Simulation summary

Compound & Space group & Case & Functional & Remark & Result \\
\hline
Rb2Y2TeSe3 & P3m1 & - & r2SCAN+SOC & - & valence-band spin splitting 0.00 meV; conduction-band spin splitting Δ$_{c}$ 0.00 meV \\
GeLa$_{2}$Ru & P2$_{1}$/m, monoclinic & 99Ru nuclear gamma resonance (NGR) spectrum & DFT-r2SCAN & - & Ru Mössbauer isomer shift with respect to ruthenium metal -0.12 mm/s; eQV_zz(Ru) -0.80 mm/s; V$_{zz}$ at the Ru nucleus -10.3 ×10²¹ V/m²; ruthenium electric field gradient (EFG) asymmetry parameter 0.68 \\
BaBi$_{3}$Rh & I4mm, tetragonal & - & r2SCAN+rVV10 & - & average volume per atom 30 Å^3/atom \\
HfNbSi2As2 & P4mm & - & DFT-r2SCAN & - & product of resistivity and electron mean free path along the least favourable axis 64.5 ×10⁻¹⁶ Ω m² \\
PtTe$_{2}$ & Cmcm, orthorhombic & - & r2SCAN+rVV10 & - & reflectance (λ = 450 nm) 62 %; reflectance (λ = 550 nm) 64 %; reflectance (λ = 633 nm) 65 %; reflectance (λ = 650 nm) 66 % \\
Ag3PuBr8 & R-3m & - & DFT-HSE06 & - & calculated band gap in one spin channel 3.12 eV \\
CaMn$_{5}$O$_{24}$Sr$_{7}$Ti$_{3}$ & Cm, monoclinic & - & r2SCAN+U shifted to the HSE06 gap & - & calculated offset of the absorption onset above the band gap 0.46 eV; absorption threshold for vertical transitions at α = 10 μm⁻¹ 2.70 eV; α at 589 nm (direct transitions only) 0.30 per μm; photovoltaic efficiency limit of a 0.5 μm film from direct optical transitions 14.8 % \\
O$_{9}$P$_{2}$Te$_{2}$ & Cc, monoclinic & - & DFT-r2SCAN & - & C$_{11}$ 160 GPa; C$_{12}$ 52.9 GPa; C$_{13}$ 26.2 GPa; C$_{22}$ 110 GPa; C$_{23}$ 32.3 GPa; C$_{33}$ 80.4 GPa \\
C$_{14}$H$_{22}$N$_{2}$NiO$_{4}$S$_{4}$ & P$\bar{1}$, triclinic & - & DFT-HSE06 & - & calculated electronic band gap 2.7 eV \\
Ag$_{3}$Ca$_{2}$Zn & Cm, monoclinic & - & DFT-r2SCAN & - & calculated electronic band gap 0.0 eV \\
AuFeI$_{4}$ & I$\bar{4}$, tetragonal & - & r2SCAN+U+rVV10 & - & density-of-states mass of conduction electrons 4.4 m_e; CB effective density of states at 300 K 2.3e+20 cm⁻³; energy difference from the first conduction band to the next with the same spin 0.03 eV; hole effective mass 1.7 m_e; hole DOS effective mass 4.9 m_e; valence-band effective DOS at 300 K 2.7e+20 cm⁻³ \\
Al$_{3}$CuHfRh$_{2}$Zr$_{2}$ & Amm2, orthorhombic & - & DFT-r2SCAN & metallic, and in good metals electrons carry most of the heat & Pugh's ratio B/G 2.16; longitudinal speed of sound 5.65 km s⁻¹; S-wave velocity V$_{S}$ 3.02 km s⁻¹; mean sound velocity v$_{m}$ 3.37 km s⁻¹; Debye temperature 392 K; minimum phonon thermal conductivity 0.99 W/m·K \\
LaMgTl & P$\bar{6}$2m, hexagonal & - & DFT-r2SCAN & - & closest Mg–Tl contact distance 3.04 angstrom; closest La–Tl contact distance 3.34 angstrom \\
CsTlCoI4 & P21/m & - & r2SCAN+U+rVV10 & - & mean Bader atomic volume of cesium 38.6 Å3; mean Bader atomic volume of thallium 35.5 Å3; mean Bader atomic volume of cobalt 15.3 Å3; mean Bader atomic volume of iodine 50.6 Å3 \\
Sc4AsSe2S & P2/m & - & DFT-r2SCAN & - & ε$_{2}$ at 3 eV excluding the intraband (Drude) term 5.0; ε$_{2}$ at 5 eV excluding the intraband (Drude) term 8.6 \\
PdSbSe$_{4}$ & C2/m, monoclinic & - & r2SCAN+rVV10 & - & L* value 75; color coordinate a* -4; CIELAB yellow-blue coordinate b* 2; CIELAB chroma C* 5 \\